## NbMoSSe3 (space group P3m1), neutral Mo-on-Nb antisite, 24-atom cell, from the pure elements
PET-OMat-S (machine-learned potential) results
remark: doubtful: it includes the strain energy of another functional's geometry
defect formation energy: 0.34 eV

## Mg4S2SeTe (space group P3m1), neutral Mg vacancy (next to 3 S and 1 Se), 32-atom cell, from the pure elements
r²SCAN results
remark: doubtful: it includes the strain energy of another functional's geometry
defect formation energy: 5.51 eV

## B1 yttrium antimonide, point defect Sb_i (q = 0), 32-atom host supercell, Y-rich regime
PBE results
remark: doubtful: it includes the strain energy of another functional's geometry
defect formation energy: 6.81 eV

## cubic copper nitride, point defect F_i (q = 0), 32-atom host supercell, Cu-rich regime
SevenNet-l3i5 (machine-learned potential) results
defect formation energy: -2.08 eV

## Hf3Ti3N4 (space group R32), neutral N interstitial, 40-atom cell, from the pure elements
LAK results
remark: doubtful: it includes the strain energy of another functional's geometry
defect formation energy: -2.90 eV

## SrMgSe2 (space group R-3m, rhombohedral), point defect V_Se (q = 0), in-plane biaxial strain of -1.5%, (0001) orientation (pseudocubic {111}), 28-atom simulation cell, elemental phases as reference
LDA results
remark: doubtful: it includes the strain energy of another functional's geometry
defect formation energy: 4.37 eV

## MoSeTe (space group P-6m2, hexagonal), point defect Se_Mo (q = 0) (next to 6 Te), pure-element reservoirs, 24-atom supercell
SevenNet-0 (machine-learned potential) results
remark: doubtful: it includes the strain energy of another functional's geometry
defect formation energy: 1.57 eV

## BiSbTe3 (space group P-1), neutral Bi-on-Sb antisite, 30-atom cell, from the pure elements
r2SCAN+D4 results
remark: doubtful: it includes the strain energy of another functional's geometry
defect formation energy: -0.30 eV

## TiWAl6 (space group P4/mmm, tetragonal), point defect Ti_W (q = 0), pure-element reservoirs, 32-atom supercell
PBE results
defect formation energy: -1.22 eV

## Ta3AlC2 (space group P63/mmc), neutral C-on-Al antisite, 48-atom cell, from the pure elements
r²SCAN results
defect formation energy: 5.23 eV

## WMoS2Se2 (space group P3m1, trigonal), point defect V_S (q = 0) (site 2 of 4), pure-element reservoirs, 36-atom supercell
PBE results
remark: doubtful: it includes the strain energy of another functional's geometry
defect formation energy: 2.83 eV

## ZrSnSe4 (space group Imma), neutral Se-on-Sn antisite, 24-atom cell, from the pure elements
PBE results
defect formation energy: 1.45 eV